DFT-LDA gives HfNb3O8 in C222, orthorhombic a calculated band gap of 0.0 eV.
PBE+D3(BJ) gives ordered Ta0.5Nb0.5STe in P-6m2, hexagonal (+1.5% biaxial strain in the (0001) plane) a calculated band gap of 0.0 eV.